Calculated properties

At the transition-state theory on rev-vdW-DF2//r2SCAN+rVV10 level, the reaction Mo(CO)6 → Mo(CO)5* + CO on amorphous SiO2 with 4.1 OH per nm² (1.45 nm² cell, gas at 10 Pa) (remark: this method missed its lab check on sticking probabilities; one patch of a glass that a learned potential made; the slab has a lower form) shows an Arrhenius activation energy for reaction from the adsorbed state (250 °C) of 1.14 eV, a base-10 logarithm of the unimolecular rate constant from the adsorbed state in s⁻¹ at 250 °C of 2.2, a base-10 logarithm of the reverse rate coefficient in s⁻¹ at 250 °C of 9.6 and a log10 of the reactive sticking coefficient at 250 °C of -10.3.